Computed values

Crystal; Space group; System; Theory; Surface formation energy [J/m^2]
Ba4O3(0001); R-3m; -; r2SCAN+rVV10; 0.56
Y2Ir; Fm-3m; (111) surface; r2SCAN; 0.91